rev-vdW-DF2//r2SCAN+rVV10 run on α-AlF3(01-12) carrying one AlF3 adspecies, ligand transfer F* + Zn(acac)2 → acac* + ZnF(acac), which hands acac to the added Al atom (originally bonded to 5 F), surface area of 1.92 nm² per cell (remark: r2SCAN+rVV10 missed its lab check on barriers; a higher saddle may lie on the way; a lower path may exist; the barrier may be largely the molecule's release from another site; the products lie above the transition state; the saddle covers only part of the step) finished: activation barrier (from the adsorbed state) = 1.50 eV, transition-state energy (relative to the separated reactants) = -0.35 eV
DFT-HSE06 run on ordered Hf0.5Zr0.5O2 in Pc, complex formed by an O vacancy and a Si-on-Hf substitution, O site, 2 Hf + 1 Zr neighbours at a mean 2.11 Å, net moment 0 μB at charge +2 and 1 μB at charge +1 (remark: one charge is never the lowest (negative U); such barriers missed their lab check, and real ones can be far lower) finished: Marcus capture barrier (electron capture at charge +2) = 0.01 eV
DFT-PBEsol run on a 5-atom Ag cluster on α-cristobalite SiO2(101) with 2.4 OSiMe3 and 2.4 OH per nm², lowest form found, unreacted with the surface (remark: the same calculation in r2SCAN+rVV10 missed its lab check; an atom lies within the surface; may include a change of the surface itself; a cluster changed between flat and heaped in this method; the flat form isn't level) finished: binding energy per atom against isolated adatoms (positive if bound) = 1.36 eV, energy to detach one atom as an isolated adatom = 1.62 eV
r2SCAN+rVV10//rev-vdW-DF2 run on AlClF* → AlF* + Cl* step on Al-terminated D0₂₃-ZrAl3(110) (remark: this method puts whole depositions too far uphill) finished: reaction energy (each species adsorbed separately) = 0.21 eV